First-principles data

Within PBE0-D3(BJ), the gas-phase reaction Pt(iPrCp)2 → Pt(iPrCp) + iPrCp (remark: not checked against measurements) is found to have a bond-breaking enthalpy at 298 K of 327.4 kJ/mol and a ΔS_rxn at 298 K and 1 bar of 234 J/(mol K).

The reaction Si-F + HBr → Si-Br + HF of one molecule with one Si-F bond in FSG (SiOF) with 7 at.% F (modeled as Si36F8O68) (at one 1.58 Å bond picked for a low product, with the attacked Si bonded to 1 F and 3 O, and the leaving F to 1 Si, with the molecule beside it, before it reacts) was studied in r²SCAN+rVV10 (remark: the glass is a bond-switching model), where its distance of the departing fluorine atom from the attacked silicon atom equals 1.58 angstrom, its Si(attacked)–Br(molecule) distance equals 5.00 angstrom, its distance of the transferred hydrogen atom from the molecule's bromine atom equals 1.43 angstrom and its distance between the leaving F and the transferred H equals 2.14 angstrom.

isolated Ni atom on substrate-free 1H-MoS2 single layer with a same-side S vacancy pair on nearest-neighbour sites of the upper face was studied in HSE06+rVV10 on r²SCAN+rVV10 geometries (remark: the same calculation in r2SCAN+rVV10 missed its lab check), where its binding energy at the most stable site, relative to the free atom (positive = bound) equals 3.47 eV and its ΔE at the most stable site, relative to an adatom on the defect-free sheet equals -1.16 eV.

Within scalar-relativistic r²SCAN, an isolated Ne⁰–Ne⁰ atom pair (lowest-energy electronic solution found) is found to have an E_HOMO at R = 0.8 Å of -3.78 eV, an E_HOMO at R = 0.9 Å of -2.93 eV, an E_HOMO at R = 1 Å of -2.69 eV, an E_HOMO at R = 1.1 Å of -2.37 eV, an E_HOMO at R = 1.2 Å of -4.50 eV and an E_HOMO at R = 1.3 Å of -6.70 eV.

In substituting for one Ni atom at a depth of 0.2 Å in Al/Ni-terminated NiAl(110) (off-site relaxation of In) was studied in RPBE on rescaled rev-vdW-DF2 geometries (remark: the same calculation in rev-vdW-DF2 missed its lab check on pure metals), where its incorporation energy of In in place of Ni (In supplied by gaseous InH3 minus 3/2 H2, removed atom added to the ferromagnetic Ni crystal) equals -1.38 eV and its segregation energy E_seg with respect to the same type of site at a depth of 4.2 Å (negative if this site is favoured) equals -2.87 eV.

SiMe2Cl2 adsorbed on Ru(0001), with a quarter layer of O in hcp hollows (2×2) (undissociated, 0.99 molecules/nm²) was studied in r²SCAN+rVV10 (remark: at best metastable, as a reacted form is lower in r2SCAN+rVV10), where its shortest Cl(adsorbate)-Ru(surface) bond length equals 2.56 angstrom and its largest change in Si-Cl bond length on adsorption equals 0.073 angstrom.

An Al atom (bonded to O and 2 C, and to 2 Rh of the surface) of intact adsorbed AlMe2(OiPr) on clean Rh(111) surface (at a coverage of 1.01/nm²) was studied in RPBE ΔSCF on r²SCAN+rVV10 geometries (remark: not checked against measurements; partly dissociated, with a bond stretched by over 18%; at best metastable, as a reacted form is lower), where its core-level Al 2p3/2 binding-energy shift (relative to Al bonded to O and 2 C in gaseous AlMe2(OiPr), after adding the adsorbate-free surface's work function) equals -1.56 eV.

Within PBEsol ΔSCF on r²SCAN+rVV10 geometries, an O atom (in F4HMoO; bonded to H and Mo, and to Hf of the surface) of the adsorbed product of the step O-MoF5* + H2O → O-MoF4(OH)* + HF (earlier: MoF6 binds at O-H and loses F as HF) on hydroxylated monoclinic HfO2(-111) surface (2.3 terminal OH/nm², 2.3 bridging OH/nm²) (at a coverage of 0.76/nm²) (remark: not checked against measurements; the product may have lower forms) is found to have an O 1s chemical shift referenced to the oxygen atom bonded to 2 H in the free H2O molecule of -2.26 eV.

Within r²SCAN+rVV10, polar orthorhombic Hf0.5Zr0.5O2 with both Si substitution (6.25% of cation sites) and uncompensated O-site vacancies (3.12% of O sites) (stress-free, one Hf15Zr15Si2O62 SQS, monodomain, 1 = long axis, 3 = polarization direction with fluorite as the nonpolar reference) (remark: not checked against measurements; the polar phase is strongly distorted) is found to have a C11 of 310 GPa, a C22 of 377 GPa, a C33 of 382 GPa, a C23 of 129 GPa, a C13 of 99 GPa and a C12 of 125 GPa.

Within HSE06 on r²SCAN+rVV10 geometries, a vacuum-separated ZrO2 (111) slab containing 2 cation planes and constructed from the nonpolar orthorhombic structure (space group Pbcn) (indices defined for lattice constants 5.0, 5.6, 5.2 Å, nothing adsorbed) (remark: not checked against measurements) is found to have an E(parent bulk) − E(monoclinic P21/c bulk) of 112.1 meV per cation.

initially clean GaAs(110) with 4.4 adsorbed HF molecules per nm² (surface area of 1.35 nm² per cell) was studied in r²SCAN+rVV10, where its total number of ruptured back bonds in the cell equals 0.0.

Al on Ti's site in rhombohedral BaTiO3 in R3m was studied in DD-RSH-CAM, where its minimum Al–O interatomic distance in charge state +1 equals 1.79 angstrom, its off-center displacement of Al (charge state +1) equals 0.31 angstrom, its minimum Al–O interatomic distance in charge state -1 equals 1.92 angstrom and its off-center displacement of Al (charge state -1) equals 0.03 angstrom.

Within PBE0-D3(BJ)//ωB97X-D3(BJ), an intermediate in the gas-phase oxidative addition of SiH2Cl2 to Ni(CO)3 to give Ni(SiH2Cl)Cl(CO)3 (singlet, not on the pathway, new bonds present alongside those to be cleaved) (remark: not checked against measurements) is found to have an enthalpy change from the free reactants at 298 K of 29.6 kJ/mol.

gaseous Re(OH)4⁺ (cation of: tetrahydroxorhenium) was studied in ωB97M-V//ωB97X-D3(BJ), where its spin multiplicity of the ground state equals 1.

Ni replacing Ga in wurtzite GaN in P6_3mc, No. 186 (charge q = 0, 2S = 3, direction-averaged) was studied in HSE06 (partly with r²SCAN force constants) + T-matrix and Boltzmann transport (remark: the same calculation in r2SCAN missed its lab check; leaves out scattering by the defect's spin or reorientation), where its lattice thermal conductivity (LTC) with 1 × 10^17 defects/cm^3 at room temperature equals 239 W/(m K), its phonon heat conductivity for 1 × 10¹⁸ defects per cubic centimetre at room temperature equals 238 W/(m K), its lattice thermal conductivity at room temperature for a defect concentration of 1 × 10¹⁹ cm⁻³ equals 237 W/(m K), its κL at room temperature with 1 × 10²⁰ defects/cm³ equals 223 W/(m K) and its κL at room temperature with 1 × 10²¹ defects/cm³ equals 157 W/(m K).

Within PBEsol, pseudomorphic Mg on Ta(100) (remark: the same calculation in r2SCAN+rVV10 missed its lab check on wetting) is found to have a formation energy per atom of monolayer 1 relative to the unstrained bulk metal (negative = wetting) of -0.78 eV, a ΔE per atom for adding monolayer 2 from unstrained bulk metal of 0.01 eV, a ΔE per atom for adding monolayer 3 from unstrained bulk metal of 0.01 eV, a change in surface energy on adding the first monolayer, relative to the bulk metal of -1.16 J/m², an Eb per atom at 1 ML vs. free atoms (positive = bound) of 2.50 eV and a ΔE_bury per atom (first ML beneath one substrate layer) of 2.67 eV.

A Ni interstitial in Ti2N in P4_2/mnm, No. 136 was studied in optB86b-vdW on r²SCAN geometries (remark: not checked against measurements), where its solution energy of Ni relative to bulk Ni equals 2.29 eV.

the layered Ruddlesden-Popper perovskite Sr4Hf3O10 (fully relaxed, space group P21/c, axes of the ideal Ruddlesden-Popper cell with a ≤ b) was studied in LDA (remark: the same calculation in PBEsol on the r2SCAN+rVV10 structure missed its lab check; the Ruddlesden-Popper cell can't hold tilts that may lower it), where its optical relative permittivity parallel to a equals 4.30, its optical dielectric constant along the b axis equals 4.30 and its ε^∞_cc equals 4.27.

Within r²SCAN+rVV10//rev-vdW-DF2, CH2CHCCH2 adsorbed on the Ir(111) surface (remark: the same calculation in rev-vdW-DF2 missed its lab check) is found to have a reaction energy of formation from gaseous CH4 and gaseous H2 of 2.71 eV.

the reaction Mo(CH2CHCH2)* → Mo(CH2CCH2)* + H* on Mo(321) was studied in rev-vdW-DF2, where its length of the breaking C-H bond in the transition state equals 1.53 angstrom, its magnitude of the TS imaginary frequency with the slab atoms held fixed equals 806 1/cm, its transition-state net Bader charge of the adsorbate equals -1.19 e and its ZPE correction to the forward barrier equals -0.18 eV.

B in place of one Ti atom 1.3 Å below the Si-terminated C49-TiSi2(021) surface (axes a < c < b, B relaxes off the site) was studied in BEEF-vdW on rescaled rev-vdW-DF2 geometries (remark: the same calculation in rev-vdW-DF2 missed its lab check on pure metals; the real surface would probably be partly covered by its own adatoms; a host atom moved far off its site; metastable, as a structure with a displaced host atom lies lower; reference state: a host atom moved far off its site), where its segregation energy E_seg with respect to the same type of site at a depth of 4.5 Å (negative if this site is favoured) equals -0.87 eV.

Within rev-vdW-DF2, CH2CCHCCH on Ni/Si-terminated NiSi(111) (remark: this method missed its lab check on binding energies) is found to have a ΔG of adsorption at 200 °C and a pressure of 10 Pa, harmonic adsorbate model of -2.78 eV, a ΔG of adsorption at 300 °C and a pressure of 10 Pa, harmonic adsorbate model of -2.46 eV and a ΔG of adsorption at 400 °C and a pressure of 10 Pa, harmonic adsorbate model of -2.14 eV.

Within RPBE//r²SCAN+rVV10, the reaction AsH2C(CH3)3(g) → AsHC(CH3)3* + H* (dissociative adsorption) at the two atoms of one dimer (bare Si and bare Si) on otherwise H-terminated Si(001)-(2×1) (A = 2.36 nm² per surface cell) (remark: not checked against measurements) is found to have an E_ads before reaction (negative = bound) of -0.32 eV and an energy of reaction, from isolated reactants to product of -1.62 eV.

Within binary-encounter-Bethe (BEB) theory on Hartree-Fock orbitals with an ωB97M-V threshold, gaseous CuI2 (name: copper diiodide) (remark: not checked against measurements; its ionization threshold is unsure; Hartree-Fock's electronic state may differ from DFT's) is found to have a total electron-impact ionization cross section Q_ion(70 eV) of 12.4 Å², a total electron-impact ionization cross section Q_ion(100 eV) of 11.8 Å², a total electron-impact ionization cross section Q_ion(200 eV) of 9.34 Å², a total electron-impact ionization cross section Q_ion(500 eV) of 5.69 Å² and a total electron-impact ionization cross section Q_ion(1000 eV) of 3.55 Å².

gaseous MnO3Cl⁻ (doublet, anion of: chlorotrioxomanganese) was studied in ωB97X-D3(BJ), where its charge on the Mn atom from Hirshfeld population analysis (HPA) equals 0.35 e, its minimum Hirshfeld charge on a single O atom equals -0.38 e, its highest Hirshfeld charge on any O atom equals -0.34 e, its charge on the Cl atom from Hirshfeld population analysis (HPA) equals -0.29 e, its Mn Hirshfeld spin population equals 0.73 and its minimum Hirshfeld spin population on any O atom equals -0.04.

Within HSE06, a vacancy of In next to interstitial H in bixbyite In2O3 in Ia-3 (charge -1, spin 1/2, on the In site with 6 O at a mean 2.19 Å, about C1 symmetry, nucleus: In with 6 O at 2.13 to 2.25 Å, 2.25 Å from the atom with the most spin) (remark: this charge is never the stable one; the isotropic part lacks core polarization) is found to have a principal ¹¹⁵In hyperfine coupling constant of smallest magnitude of -63.1 MHz, an A(¹¹⁵In) principal value (second largest in magnitude) of -65.3 MHz and a ¹¹⁵In HFC tensor principal value of greatest magnitude of -71.5 MHz.

A Zn atom (neighbours O at 1.90, 1.90 and 1.90 Å; H at 1.82 Å; nearest metal Zn at 3.02 Å; 1.82 Å from the defect) at interstitial H (charge 0; as H on metal; nearest metals Zn at 1.7 Å, Zn at 1.8 Å, In at 2.9 Å, In at 3.3 Å and In at 3.5 Å) in amorphous indium gallium zinc oxide with an atomic ratio of In:Ga:Zn = 2:1:2 was studied in r2SCAN (remark: a learned potential made the glass; the structure isn't a minimum in HSE06; this form is never the stable one in HSE06), where its integrated s spin density within the atom's PAW sphere equals -0.004 electrons, its spin-up minus spin-down p occupancy of the atom's PAW sphere equals 0.014 electrons and its atomic d spin population ρd within the PAW radius equals 0.041 electrons.

Within transition-state theory on rev-vdW-DF2//r²SCAN+rVV10, tetrakis(ethylmethylamido)hafnium adsorbed on dried amorphous SiO2, with strained, exposed Si and 1.4 free OH per nm² (1.45 nm² cell) (remark: not checked against measurements; one patch of a glass that a learned potential made; the slab has a lower form) is found to have an Arrhenius activation energy for molecular desorption (250 °C) of 3.12 eV, a log10[k_des,mol (s⁻¹)] at 150 °C of -13.1, a log10[k_des,mol (s⁻¹)] at 250 °C of -6.0, a log10[k_des,mol (s⁻¹)] at 350 °C of -1.2 and a log10[k_des,mol (s⁻¹)] at 450 °C of 2.2.

the elementary step SiCl2F* + * → SiCl2* + F* on NiSi2(111) with Si termination was studied in harmonic transition-state theory on optB88-vdW//rev-vdW-DF2 (remark: the same calculation in rev-vdW-DF2 missed its lab check on barriers), where its log10 of the forward rate constant in s⁻¹ at 200 °C equals 0.7, its log10 of the forward rate constant in s⁻¹ at 300 °C equals 2.7, its log10 of the forward rate constant in s⁻¹ at 400 °C equals 4.2 and its log10 of the site-normalized backward rate constant in s⁻¹ at unit coverages, 300 °C equals 4.1.

An O atom (bonded to 1 In and 2 Ga at 1.83 to 2.18 Å) in amorphous indium gallium zinc oxide with an atomic ratio of In:Ga:Zn = 1:2:1 (melt-quench model no. 3, without defects) was studied in HSE06 on r²SCAN geometries (remark: such values missed their lab check; a learned potential made the glass), where its ¹⁷O quadrupolar coupling constant C_Q equals 5.51 MHz.

Within r2SCAN, an In atom (neighbours O at 2.10, 2.13, 2.14, 2.15 and 2.18 Å; nearest metal Ga at 2.98 Å; 7.6 Å from the defect) at an O vacancy holding one H (charge 0; as H on metal; the missing O was bonded to 1 In, 1 Ga and 2 Zn; nearest metals Zn at 1.7 Å, Zn at 1.9 Å, Ga at 2.2 Å, In at 2.4 Å and Ga at 3.5 Å) in amorphous In-Ga-Zn oxide (In:Ga:Zn = 1:4:1) (remark: a learned potential made the glass; this form is never the stable one in HSE06) is found to have an integrated s spin density within the atom's PAW sphere of 0.003 electrons, a spin-up minus spin-down p occupancy of the atom's PAW sphere of 0.001 electrons and an atomic d spin population ρd within the PAW radius of 0.001 electrons.

an extra Ru atom in amorphous TiN (relaxed from the largest voids, mean over sites) was studied in RPBE on r²SCAN geometries (remark: the same calculation in r2SCAN missed its lab check; a learned potential made the glass; the glass settled further at some sites; single hops understate the barrier to diffusion), where its single-hop diffusion barrier, easiest hop equals 1.62 eV and its dissolution energy at the saddle point of the lowest-barrier hop, relative to bulk Ru equals 2.70 eV.